r2SCAN+rVV10 predicts that the reaction [C2H5O]* + MoO2Cl2 → Cl* + [C2H5O]MoO2Cl at a full inhibitor layer of ethanol (bound by EtOH → C2H5O* + ½ H2; 4.7 per nm²) on bare Cu(111) surface (surface cell area 1.48 nm²) has a Bader net atomic charge of the reacting Cu at the saddle point of 0.14 e, a Bader net atomic charge of the reacting O at the saddle point of -1.15 e, a Bader net atomic charge of the reacting Mo at the saddle point of 2.22 e and a Bader net atomic charge of the reacting Cl at the saddle point of -0.57 e.